monolayer NbOI₂ in the NbOI₂-type structure, at +2% strain along the halogen-bridged axis with the other axis held, uniform polarization reversal at fixed lattice; r2SCAN+rVV10 (remark: not checked against measurements); polarization switching barrier 10.51 meV per 8-atom cell
NbOI₂-type NbOBr₂ monolayer, -1% isotropic in-plane strain, all dipoles reversed in unison, cell fixed along the path; r²SCAN (remark: not checked against measurements); polarization switching barrier 7.95 meV per 8-atom cell